First-principles data

At the r2SCAN with independent particles and HSE06's gap level, ilmenite sodium bismuthate (space group No. 148) (gap: HSE06, wavelength: 589, thickness: 500) shows a high-frequency dielectric constant ε∞ in the independent-particle approximation of 4.05.